Calculated properties

tetragonal Ga1 N1 in P4_2/mnm, #136 was studied in r²SCAN, where its VB1–VB2 splitting equals 0.00 eV.

Within r2SCAN+rVV10, monoclinic C6H4N2O10Zn in C2/c, #15 is found to have a VB1–VB2 splitting of 0.00 eV.

Within r²SCAN, Rb3InSi5O12(OH)2 in Cc is found to have a VB1–VB2 splitting of 0.00 eV.

monoclinic Ge2 K6 O7 in P2_1/c, #14 was studied in r²SCAN, where its VB1–VB2 splitting equals 0.00 eV.

monoclinic Cu1 Pr1 Se2 in P2_1/c, #14 was studied in r²SCAN, where its VB1–VB2 splitting equals 0.00 eV.

trigonal Pd2 Rb1 Se3 in P-3m1, #164 was studied in r2SCAN+rVV10, where its VB1–VB2 splitting equals 0.06 eV.

Within r²SCAN, monoclinic Mg2 Pt3 Sb3 Ta1 in Cc, #9 is found to have a VB1–VB2 splitting of 0.10 eV.

Within r2SCAN+rVV10, cubic In5 S4 in Pa-3, #205 is found to have a VB1–VB2 splitting of 0.00 eV.

Within r²SCAN, RbAgGeF6 in P312 is found to have a VB1–VB2 splitting of 0.00 eV.

Within r²SCAN, orthorhombic F6 Sc1 Tl1 Zn1 in Imma, #74 is found to have a VB1–VB2 splitting of 0.41 eV.

Within r2SCAN+rVV10, BaO in P63/m is found to have a VB1–VB2 splitting of 0.02 eV.

Within r²SCAN, orthorhombic O6 S1 Sr3 in Cmc2_1, #36 is found to have a VB1–VB2 splitting of 0.33 eV.

tetragonal Br5 Cu1 K2 in I4mm, #107 was studied in r2SCAN+rVV10, where its VB1–VB2 splitting equals 0.03 eV.

Within r2SCAN+rVV10, rhombohedral Ge1 In1 Se1 in R-3m, #166 is found to have a VB1–VB2 splitting of 0.41 eV.

Within r2SCAN+rVV10, monoclinic Bi1 S4 Sc1 Tl2 in P2/m, #10 is found to have a VB1–VB2 splitting of 1.07 eV.

monoclinic C13H14MnNO3 in C2, #5 was studied in r2SCAN+rVV10, where its VB1–VB2 splitting equals 0.00 eV.

Within r2SCAN+rVV10, monoclinic Cs1 H3 K1 Rb1 in P2_1/m, #11 is found to have a VB1–VB2 splitting of 0.09 eV.

tetragonal Cs1 Se1 Tl1 in P4/nmm, #129 was studied in r2SCAN+rVV10, where its VB1–VB2 splitting equals 0.00 eV.

orthorhombic Cu1 K2 Se4 Ta1 in Fddd, #70 was studied in r2SCAN+rVV10, where its VB1–VB2 splitting equals 0.00 eV.

monoclinic O14 Sr5 W3 in Cc, #9 was studied in r²SCAN, where its VB1–VB2 splitting equals 0.00 eV.

triclinic C10H12IN3O in P-1, #2 was studied in r2SCAN+rVV10, where its VB1–VB2 splitting equals 0.05 eV.

monoclinic Hf1 Na2 S4 Sr1 in P2/m, #10 was studied in r²SCAN, where its VB1–VB2 splitting equals 0.18 eV.

RbInSnAs2 in C2/m was studied in r2SCAN+rVV10, where its VB1–VB2 splitting equals 0.98 eV.

Within r2SCAN+rVV10, tetragonal Al1 Cu2 In1 Te4 in I-42m, #121 is found to have a VB1–VB2 splitting of 0.00 eV.